First-principles data

According to rev-vdW-DF2, adsorbed CHCHCHC on Rh(111) with preadsorbed I at 3.0 atoms/nm² (supercell area of 1.01 nm²) has a smallest bond length between C of the adsorbate and Rh of the surface of 1.94 Å, a max. C-C bond length (adsorbate) of 1.45 Å and a r$_{max}$(C–H), adsorbate-internal bonds of 1.12 Å.